First-principles data

- Si(111) with a full layer of H, one on each top Si atom, etch step (*Si)SiCl3 + HCl(g) → *SiH + SiCl4(g) (HCl breaking the last Si-Si back bond), periodic surface cell, 1.15 nm² in area: transition-state theory on ωB97M-V//r²SCAN+rVV10 (remark: r2SCAN+rVV10 missed its lab check on barriers) log10 of the gas-surface reaction rate per open site in s⁻¹ at 1 Torr and 25 °C, gas phase as the initial state -34.2, log10 of the gas-surface reaction rate per open site in s⁻¹ at 1 Torr and 250 °C, gas phase as the initial state -18.4, log10 of the gas-surface reaction rate per open site in s⁻¹ at 1 Torr and 600 °C, gas phase as the initial state -9.9, base-10 logarithm of the forward rate constant in s⁻¹ at 25 °C, with the adsorbed state as the initial state -28.3, base-10 logarithm of the forward rate constant in s⁻¹ at 250 °C, with the adsorbed state as the initial state -11.3